At the r2SCAN+U level, CuNi₂PtO₅ (space group P-1) shows a largest atomic moment of 1.67 μB, a magnetisation of 0.00 T and a lead of parallel spins over the best other order of -37 meV per magnetic atom.
At the r2SCAN+U level, In₂MoO₅ (space group C2/c) shows a volume of 12.1 Å³/atom.
According to PBEsol+DMFT at 600 K with J = 0.4 eV, paramagnetic, SrTcO3 (space group Pm-3m) (j: 0.4, double counting: following, bands: pbesol, kelvin: 600) has a paramagnet's gap by DMFT of 0.0 eV, a paramagnet's largest lasting local moment along one axis by DMFT of 1.27 μB and a largest instantaneous local moment along one axis by DMFT of 2.02 μB.
At the DFT (r2SCAN) level, the (10-1) surface of Nd(CO3)2 (space group C2/c) shows a work function of 7.79 eV.
According to DFT (r2SCAN), YSc₂Ge (space group P2₁/c) has a formation energy of -0.61 eV/atom.
According to DFT (r2SCAN), Hf₃ZrCrFeAl₆ (space group Pm) has a largest atomic moment of 2.99 μB, a magnetisation of 0.00 T, a size of the spin polarisation at Fermi level of 0.00 % and a lead of parallel spins over the best other order of -85 meV per magnetic atom.
At the DFT (r2SCAN) level, Ga3AlO3 (space group C2/m) shows a volume of 12.7 Å³/atom.
According to DFT (r2SCAN), Sc₂GaB₂ (space group Pmm2) has a volume of 13.9 Å³/atom.
According to r2SCAN+rVV10, MgAu₂S₂ (space group P-1) has a net magnetic moment of 0.00 μB/atom.
At the derived from DFT (r2SCAN) level, RbLi(NO3)2 (space group P212121) (start: r²SCAN) shows a band gap of the r2SCAN run from which G0W0 starts of 4.00 eV.
According to r2SCAN+rVV10, Ti₂SnO₆ (space group P-31m) has a net magnetic moment of 0.00 μB/atom.
At the r2SCAN+rVV10 level, Cr₃OsO₆F₂ (space group P2₁2₁2) shows a formation energy of -2.21 eV/atom.
According to DFT (r2SCAN), the (312) surface of GaTcO4 (space group I41md) has a surface energy of 1.20 J/m2.
At the DFT (r2SCAN) level, Nb₂MnFe₃ (space group P6₃/mmc) shows a net magnetic moment of 0.35 μB/atom.
According to DFT (r2SCAN), ZnInGeN3 (space group P61) has a net magnetic moment of 0.00 μB/atom.
At the DFT (r2SCAN) level, CaSn(CO₃)₂ (space group P-1) shows a computed least direct gap of 4.28 eV.